First-principles data

Task: estimate the r²SCAN with HSE06 band edges result for Li_i in cerussite (PbCO3) (defect formation energy minimized over growth conditions) (remark: further charges may be stable).
Answer: defect formation energy at the valence band maximum (q = +1) -2.02 eV and defect formation energy at the valence band maximum (q = 0) 1.83 eV